At the DFT (PBE) level, Be2LiZnAl2 intermetallic in Pm shows a mean distance d_avg of the 11 nearest atoms from the Li site of 2.677 Å.